Computed values

| compound | space group | theory | ρ [g/cm3] | mean nearest-neighbour distance [angstrom] | cell length a [angstrom] | b lattice parameter [angstrom] | c-axis lattice parameter [angstrom] | average of the 12 shortest interatomic distances from the Ru site [angstrom] |
|---|---|---|---|---|---|---|---|---|
| MnRuCo$_3$Ni$_3$ | Amm2 | DFT (PBEsol) | 9.709 | 2.456 | 3.567 | 6.996 | 6.977 | 2.488 |